Calculations on the reaction O-H* + Ru(EtCp)2 → O-Ru(EtCp)* + EtCpH (Ru(EtCp)2 = bis(ethylcyclopentadienyl)ruthenium) at a full inhibitor layer of bis(dimethylamino)dimethylsilane (bound by SiMe2(NMe2)2 + H* → SiC4H12N* + C2H7N; 2.3 per nm²) on hydroxylated monoclinic ZrO2(-111), with 4.5 bridging OH per nm² (1.33 nm² cell, gas at 10 Pa) with transition-state theory on rev-vdW-DF2//r2SCAN+rVV10 (remark: not checked against measurements; from a constrained structure, not a true saddle; the reference layer relaxed to a lower form; with estimated vibrations) yield a log10 of the forward rate constant from the adsorbed state (s⁻¹) at 250 °C of -53.6. Calculations on the reaction [C2H5O]* + MoOCl4 → Cl* + [C2H5O]MoOCl3 at a full inhibitor layer of ethanol (bound by EtOH + OH* → C2H5O* + H2O; 3.4 per nm²), less one molecule per cell, on amorphous SiO2 with 4.1 OH per nm² (1.45 nm² cell, gas at 10 Pa) with transition-state theory on rev-vdW-DF2//r2SCAN+rVV10 (remark: not checked against measurements; one patch of a glass that a learned potential made; the slab has a lower form; with estimated vibrations) yield a log10 of the forward rate constant from the adsorbed state (s⁻¹) at 400 °C of 2.7. Calculations on the reaction [C6H5S]* + Ru(tmm)(CO)3 → [C6H5S]Ru(tmm)(CO)2* + CO (Ru(tmm)(CO)3 = tricarbonyl(trimethylenemethane)ruthenium) at a full inhibitor layer of benzenethiol (bound by PhSH + NH2* → C6H5S* + NH3; 3.4 per nm²) on amorphous Si₃N₄ with surface densities of 4.3 NH₂ and 4.3 NH per nm² (cell footprint 1.16 nm², gas pressure set to 10 Pa) with transition-state theory on rev-vdW-DF2//r2SCAN+rVV10 (remark: not checked against measurements; a higher saddle may lie on the way; an unconfirmed saddle; its edge-sharing tetrahedra may be unusually reactive; one patch of a glass that a learned potential made; the slab has a lower form; with estimated vibrations) yield a log10 of the forward rate constant from the adsorbed state (s⁻¹) at 250 °C of -17.0. Calculations on the reaction [C5H7O2]* + HfCl4 → Cl* + [C5H7O2]HfCl3* at a full inhibitor layer of acetylacetone (enol) (bound by Hacac + OH* → C5H7O2* + H2O; 2.0 per nm²) on amorphous TiO₂ with 4.1×10¹⁴ OH/cm² (cell footprint 1.46 nm², gas pressure set to 10 Pa) with transition-state theory on rev-vdW-DF2//r2SCAN+rVV10 (remark: not checked against measurements; a higher saddle may lie on the way; one patch of a glass that a learned potential made; with estimated vibrations) yield a log10 of the forward rate constant from the adsorbed state (s⁻¹) at 250 °C of 1.4. Calculations on the reaction MeSH → CH3S* + H* (MeSH = methanethiol) on bare ruthenium(0001) (cell footprint 1.01 nm², gas pressure set to 10 Pa) with transition-state theory on rev-vdW-DF2//r2SCAN+rVV10 (remark: this method missed its lab check on sticking probabilities; with estimated vibrations) yield a log10 of the forward rate constant from the adsorbed state (s⁻¹) at 250 °C of 11.2. Calculations on the reaction Ru(cymene)(chd) → Ru(chd)* + cymene* (Ru(cymene)(chd) = (1,3-cyclohexadiene)(p-cymene)ruthenium) on bare C54 TiSi₂(001) surface (cell footprint 1.57 nm², gas pressure set to 10 Pa) with transition-state theory on optB88-vdW//r2SCAN+rVV10 (remark: r2SCAN+rVV10 missed its lab check on sticking probabilities; a higher saddle may lie on the way; a lower path may exist; its electronic state is in doubt; other bonds change too; the adsorbed molecule has a nearly broken bond; the saddle covers only part of the step; the saddle may be that of another motion; the slab has a lower form; with estimated vibrations) yield a log10 of the forward rate constant from the adsorbed state (s⁻¹) at 250 °C of 6.4. With transition-state theory on HSE06-D3(BJ)//r2SCAN+rVV10, we obtain for the reaction O-[C3H9Si]* + Hf(NMe2)4 → O-Hf(NMe2)3* + [C3H9Si]NMe2 (Hf(NMe2)4 = tetrakis(dimethylamido)hafnium) at a full inhibitor layer of (dimethylamino)trimethylsilane (bound by SiMe3(NMe2) + H* → SiC3H9* + C2H7N; 3.9 per nm²), less one molecule per cell, on amorphous Ta2O5 with 4.7 OH per nm² (1.27 nm² cell, gas at 10 Pa) (remark: not checked against measurements; from a constrained structure, not a true saddle; one patch of a glass that a learned potential made; the slab has a lower form; with estimated vibrations) a log10 of the forward rate constant from the adsorbed state (s⁻¹) at 250 °C of -11.3. With transition-state theory on optB88-vdW//r2SCAN+rVV10, we obtain for the reaction Si-H* + HfCp(NMe2)3 → Si-NMe2* + HfH(C5H5)(NMe2)2 (HfCp(NMe2)3 = (cyclopentadienyl)tris(dimethylamido)hafnium) on Si(100)-(2×1), with one H on each dimer atom (1.18 nm² cell, gas at 10 Pa) (remark: r2SCAN+rVV10 missed its lab check on sticking probabilities; a lower path may exist; with estimated vibrations) a log10 of the forward rate constant from the adsorbed state (s⁻¹) at 250 °C of 1.6.